Simulation summary

YRuPdSi2 (space group I-4m2), Ga substituting for Si, 1 in 10 / HSE06 / DOS within ~0.4 eV of EF: 0.301 states/eV per atom
Y4GeBi2Te (space group P2/m) / LDA / DOS within ~0.4 eV of EF: 0.234 states/eV per atom
BaPtBi3 (space group P1), substitutional Cs impurity at the Ba site, 1/6 substitution / HSEsol / DOS within ~0.4 eV of EF: 0.403 states/eV per atom
Au3Ag (space group P6_3/mmc), neutral Ag monovacancy, supercell of 24 atoms / TM (remark: doubtful) / DOS within ~0.4 eV of EF: 0.251 states/eV per atom
Sc4As3Se (space group Cmmm) / LDA / DOS within ~0.4 eV of EF: 0.282 states/eV per atom
Ta4VC5 (space group I4/mmm), O substituting for C (next to 6 Ta), 1 in 25 / r2SCAN (remark: doubtful: the cells may differ in a second way, such as a distortion that only some of them made, so their differences needn't come from the stated change) / DOS within ~0.4 eV of EF: 0.382 states/eV per atom
Y3Au4Si4 (space group Immm) / HISS / DOS within ~0.4 eV of EF: 0.257 states/eV per atom
Mg2TaPd9 (space group P4/mmm) / SCAN+rVV10 / DOS within ~0.4 eV of EF: 0.681 states/eV per atom